## N on O's site near the interface of amorphous Al2O3 on amorphous InGa3Zn2O8, 2.5 Å into the amorphous InGa3Zn2O8 from interface 1
TASK results
remark: one site in one model; includes a wider rearrangement of the stack; an unsure charge correction; the same calculation in HSE06 missed its lab check
transition level above valence band of amorphous InGa3Zn2O8 (+5/-1): 1.25 eV

## interstitial O atom in the vicinity of the a-HfO₂/a-InGa₃Zn₂O₈ interface, 0.1 Å inward from interface 2 in amorphous HfO₂, bonded to 1 In + 2 O at q = +2 and to 2 Ga + 1 In + 1 Zn at q = -2
TASK results
remark: one site in one model; one charge is only metastable; the glass itself may hold the carrier; the defect moves or rebonds away from this site; its depth differs with its charge; the same calculation in HSE06 missed its lab check
transition level above valence band of amorphous InGa3Zn2O8 (+2/+1): -0.61 eV
transition level above valence band of amorphous InGa3Zn2O8 (+1/0): -0.01 eV